With G0W0@ωB97X-D3(BJ)//ωB97X-D3(BJ), we obtain for gaseous AsH2(NHMe) (name: (methylamino)arsine) a BE of occupied level 1 (levels counted from the highest, degeneracies grouped) of 9.4 eV, a BE of occupied level 2 (levels counted from the highest, degeneracies grouped) of 9.9 eV, a BE of occupied level 3 (levels counted from the highest, degeneracies grouped) of 12.7 eV, a BE of occupied level 4 (levels counted from the highest, degeneracies grouped) of 13.1 eV, a BE of occupied level 5 (levels counted from the highest, degeneracies grouped) of 14.6 eV and a BE of occupied level 6 (levels counted from the highest, degeneracies grouped) of 15.1 eV.
Calculations on a Cr adatom on Au(100) with transition-state theory on PBEsol with r2SCAN+rVV10's prefactor (remark: the same calculation in r2SCAN+rVV10 missed its lab check on barriers; the prefactor is assumed, and may be tenfold off) yield a surface exchange rate per path for the adatom at 25 °C of 1.4e+07 s⁻¹, a surface exchange rate per path for the adatom at 100 °C of 1.8e+08 s⁻¹, a surface exchange rate per path for the adatom at 250 °C of 3.2e+09 s⁻¹ and a surface exchange rate per path for the adatom at 400 °C of 1.6e+10 s⁻¹.
With DFT (r2SCAN), we obtain for diffusion of the pair of substitutional W and a vacancy on Si sites along the Σ5 (310)[001] symmetric tilt grain boundary in fluorite NiSi2 (remark: not checked against measurements; the defect's lowest form includes an antisite, and might come apart) a defect formation energy at the boundary minus that of the same defect in bulk NiSi2 of -0.34 eV.
Calculations on MoF5 + SiH2Cl2 → Mo(SiHCl2)F4 + HF (silylation, gas phase) with transition-state theory with Eckart tunneling on ωB97M-V//ωB97X-D3(BJ) (remark: not checked against measurements) yield a decadic logarithm of the fraction of reactive collisions in the infinite-pressure limit at 100 °C of -26.6, a decadic logarithm of the fraction of reactive collisions in the infinite-pressure limit at 200 °C of -22.2, a decadic logarithm of the fraction of reactive collisions in the infinite-pressure limit at 300 °C of -19.3 and a decadic logarithm of the fraction of reactive collisions in the infinite-pressure limit at 400 °C of -17.2.
With r2SCAN with a full core hole, we obtain for an O atom (neighbours In at 2.05 Å (which has 5 O), In at 2.06 Å (5 O), In at 2.14 Å (5 O)) in amorphous In-Zn-O with In:Zn = 5:1 (pristine, quenched model 2, 1 eV broadening, energies calibrated against the measured ZnO peak) (remark: such values missed their lab check; a learned potential made the glass) an O K-edge onset energy (σ = 0.25 Mb) of 531.29 eV, a centroid energy of the O K-edge absorption spectrum between 528 and 548 eV of 538.37 eV, a position of the 1st of 4 absorption peaks at the O K edge of 533.0 eV, an O K-edge NEXAFS peak energy (2nd peak out of 4) of 536.3 eV, an oxygen K-edge NEXAFS peak position (3rd peak out of 4) of 541.3 eV and an E_peak (O K-edge XAS, peak 4 of 4) of 543.9 eV.
With DFT (r2SCAN), we obtain for diffusion of interstitial Cl in hexagonal niobium diboride (NbB2) [P6/mmm] (remark: not checked against measurements; the real crystal is probably full of vacancies, unlike this ideal one; the small cell strains the interstitial, raising its energy; the small cell strains the saddle, raising its energy) a migration energy for three-dimensional diffusion excluding zero-point energy of 0.76 eV and a migration energy for three-dimensional diffusion including zero-point energy of 0.74 eV.
With DFT (r2SCAN), we obtain for an interstitial O defect in the near-interface region of an amorphous Al2O3/bixbyite In2O3(001) stack (0.4 Å into the amorphous Al2O3 from interface 2, bonded to 2 Al + 1 In at charge +2, bonded to 4 Al at charge -2, Fermi level at the VBM of bixbyite In2O3, against O2 molecules) (remark: one site in one model; its depth differs with its charge; not checked against measurements) a formation energy for a defect charge of -2 of 4.34 eV.
Calculations on the second transition state in the aqueous cleavage of the Si-Si bond of Si(SiH3)F2-SiH3 (a cluster model of silicon) by HF2⁻ (no further explicit waters, etchant at 1 mol/L, associative path; at this point: Si-Si breaks and H transfer) with B3LYP-D4/C-PCM yield an internuclear distance of the scissile Si–Si bond to the leaving group of 2.903 Å and an imag. freq. (abs. value) of 121 1/cm.
With rev-vdW-DF2, we obtain for Mo(CH2CHCH2)4 adsorbed on Mo(110) already carrying 9.1 O adatoms per square nanometre (slab cell with a surface area of 1.75 nm²) (remark: this method missed its lab check on clean surfaces) a ΔE_ads (negative for stable adsorption) of -1.39 eV.
Calculations on the aqueous cleavage of the Ge-O bond of Ge(OH)3-OSiH3 (a cluster model of SiGe's oxide) by water (2 further explicit waters, in pure water, associative path) with ωB97M-V/SMD//B3LYP-D4 (remark: this method missed its lab check) yield a Δ‡G at 25 °C (greatest increase from the reactants or any preceding local minimum) of 62.4 kJ/mol and a log10 k (Eyring, per bond, k in s⁻¹, 25 °C, pure water) of 1.9.
Calculations on gaseous SiMe2Ph (name: dimethyl(phenyl)silicon) with binary-encounter-Bethe (BEB) theory on Hartree-Fock orbitals with an ωB97M-V threshold (remark: this method missed its lab check) yield a maximum of the total ionization cross section σ_ion(E) for electron collisions of 21.7 Å².
With hybrid DFT (HSE06), we obtain for Ni replacing Si in 3C-silicon carbide [F-43m] (3C polytype, charge +1, spin 1/2, about C3v symmetry, nucleus: Si with 4 C at 1.88 to 1.89 Å, 3.07 Å from the atom with the most spin, mean of 3 alike) (remark: the isotropic part lacks core polarization) a Fermi-contact hyperfine coupling a for silicon-29 of 11.6 MHz and a ²⁹Si anisotropic hyperfine parameter b (with A∥ = a + 2b) of 0.21 MHz.
With optB88-vdW//rev-vdW-DF2, we obtain for a SiHCl3 surface species on the silicon termination of C54-TiSi2(111) with CH3 preadsorbed at an areal density of 8.8 nm⁻² (slab cell with a surface area of 1.36 nm²) (remark: the same calculation in rev-vdW-DF2 missed its lab check on clean surfaces; the surface itself rearranges; a pose with a barely broken bond is lower; an adsorbed state may be short-lived; may include a further rebuilding of the surface) a ΔE_ads relative to the clean surface (positive = weaker adsorption) of -0.03 eV.
Calculations on CH3O/Ni2Al3(10-11) adlayer system with Al termination (slab cell with a surface area of 1.21 nm²) with rev-vdW-DF2 yield a work function for an areal density of 5.8 adsorbates per nm² of 2.98 eV and an average Bader charge per adsorbate at a coverage of 5.8 nm⁻² of -0.92 e.
Calculations on the reaction O-Sb(OEt)2* + H → O-Sb(OEt)(OCHMe)* + H2 (hydrogen abstraction by a radical; following O-H* + Sb(OEt)3 → O-Sb(OEt)2* + EtOH; the grafted Sb is bonded to one O of the surface) on hydroxylated α-cristobalite SiO2(101) with 4.9 single silanols per nm² (in-plane supercell area 1.63 nm²) with r2SCAN+rVV10 yield a q_Bader of the reacting C atom at the TS of 0.51 e.
With ωB97M-V//ωB97X-D3(BJ), we obtain for the gas-phase dissociation Al(NMe2)⁺ → Al + NMe2⁺ (rearranged) (remark: not checked against measurements) an energy change on dissociation at 0 K of 1.85 eV.
Calculations on CH3CH(CH3)OH* → CH3CH(CH2)OH* + H* on Ru(0001) already carrying 2.9 × 10¹⁴ PF3/cm² (slab cell with a surface area of 1.02 nm²) with harmonic transition-state theory on r2SCAN+rVV10//rev-vdW-DF2 (remark: the same calculation in rev-vdW-DF2 missed its lab check on clean surfaces' barriers; any barrier to entering the layer is left out; may be too fast, as any rise to the separated fragments isn't counted) yield a decadic logarithm of the reactive sticking coefficient at 300 °C in the absence of blocking by the layer of 0.0.
With DFT (PBEsol), we obtain for a 3-atom Nb cluster on TiN(111) capped by 1 ML NH occupying the N sites of the following layer (non-reacted adsorption configuration) (remark: the same calculation in r2SCAN+rVV10 missed its lab check; rests on an intact structure that is metastable against reacting with the surface; an idealized termination) an energy of the non-flat (heaped or upright) geometry referenced to the flat-lying geometry of 1.88 eV.
Calculations on CH2N on Ru/Si-terminated RuSi(110) (CsCl type) with 14.4 Si/nm² precoverage (slab cell with a surface area of 0.97 nm²) with rev-vdW-DF2 (remark: this method missed its lab check on clean surfaces) yield a formation energy w.r.t. CH4(g) + NH3(g) + H2(g) of 0.61 eV and a ΔE_ads relative to the clean surface (positive = weaker adsorption) of -0.43 eV.
With hybrid DFT (HSE06), we obtain for a B–P defect pair (B(Ge)–P(Ge)) in diamond-cubic germanium (at the experimental lattice parameters, charge state 0, C_3v symmetry) a B-P bond distance at the defect in the 64-site cell with one k-point of 2.074 Å.
With LAK on r2SCAN geometries, we obtain for a Zn atom (bonded to 4 O; 2.70 Å from the defect) at interstitial H (charge -1; as H on metal; nearest metals Zn at 1.6 Å, In at 2.0 Å, In at 2.7 Å, Zn at 2.7 Å and Zn at 2.8 Å) in amorphous In-Zn-O with In:Zn = 1:1 (remark: such values missed their lab check; a learned potential made the glass; usually not the lowest form at this charge; includes a lasting rearrangement of the glass) a ⁶⁷Zn quadrupole coupling C_Q (eQV_zz/h) of 33.5 MHz.
Calculations on S substituting for Ni at the coincidence interface of Si-terminated NiSi2(111) with Ta-terminated WC-type TaN(0001) (one solute atom per 0.88 nm², matched at 7:12 surface cells, rotated by 10.9°, TaN strained by -1% and -1%) with RPBE (remark: not checked against measurements; an idealized interface, with no sites tried inside the TaN; the solute relaxes over 1 Å off that site) yield an energy of the solute at its most stable segregation site minus that on a substitutional site in bulk NiSi2 of -2.23 eV.
With binary-encounter-Bethe (BEB) theory on G0W0 levels//ωB97X-D3(BJ), we obtain for gaseous LaHEt2 (name: diethylhydridolanthanum) (remark: not checked against measurements) a Maxwellian EII rate coefficient at kT_e = 2 eV of 1.6e-15 m³/s, a Maxwellian EII rate coefficient at kT_e = 3 eV of 8.9e-15 m³/s, a Maxwellian EII rate coefficient at kT_e = 5 eV of 4.2e-14 m³/s and a Maxwellian EII rate coefficient at kT_e = 10 eV of 1.7e-13 m³/s.
With DFT (r2SCAN), we obtain for Al on Zr's site next to C on O's site in monoclinic ZrO2 [P21/c] (charge +1, on the O site with 3 Zr at 2.05 to 2.16 Å) a mean QTAIM charge q(O) of 2 atoms 3.1 Å from the centre of the defect of -1.31 e, a Bader partial charge q on one zirconium atom lying 3.3 Å from the defect center of 2.62 e, a mean QTAIM charge q(O) of 2 atoms 3.4 Å from the centre of the defect of -1.33 e, a Bader partial charge q on one oxygen atom lying 3.5 Å from the defect center of -1.38 e, a mean QTAIM charge q(Zr) of 2 atoms 3.7 Å from the centre of the defect of 2.67 e and a Bader partial charge q on one oxygen atom lying 4.3 Å from the defect center of -1.31 e.